First-principles data

We ran r2SCAN on HSE06 geometries on the S_{Si} defect in diamond cubic silicon (charge +1, spin 1/2, about C3v symmetry, nucleus: Si with 4 Si at 2.36 Å, 5.87 Å from the atom with the most spin, mean of 9 alike) (remark: the isotropic part lacks core polarization) and found that its isotropic hyperfine constant a(²⁹Si) is -12.9 MHz and its ²⁹Si anisotropic HFCC A_aniso (A∥ = A_iso + 2A_aniso) is -0.45 MHz.

We ran PBEsol on HSE06 geometries on the Hᵢ-Cᵢ complex in 4H-silicon carbide (4H polytype, charge 0, spin 1/2, about Cs symmetry, nucleus: Si with 4 C at 1.77 to 1.89 Å, 1.77 Å from the atom with the most spin) (remark: the isotropic part lacks core polarization) and found that its isotropic hyperfine constant a(²⁹Si) is 22.0 MHz and its ²⁹Si anisotropic HFCC A_aniso (A∥ = A_iso + 2A_aniso) is 0.50 MHz.

When interstitial Si in β-Si3N4 (P63/m) (charge +1, spin 1/2, about S6 symmetry, nucleus: Si with 6 N at 2.51 to 2.53 Å and 6 Si at 2.84 to 2.85 Å, part of the defect and with the most spin) is calculated with DFT-HSE06 (remark: the isotropic part lacks core polarization), the isotropic hyperfine constant a(²⁹Si) is 142 MHz and the ²⁹Si anisotropic HFCC A_aniso (A∥ = A_iso + 2A_aniso) is -96.7 MHz.

When the Ir_{Si} defect in alpha-quartz silica (charge 0, spin 3/2, about C1 symmetry, nucleus: Si with 4 O at 1.61 to 1.62 Å, 3.18 Å from the atom with the most spin) is calculated with DFT-HSE06 (remark: the isotropic part lacks core polarization), the isotropic hyperfine constant a(²⁹Si) is -2.83 MHz and the ²⁹Si anisotropic HFCC A_aniso (A∥ = A_iso + 2A_aniso) is -0.77 MHz.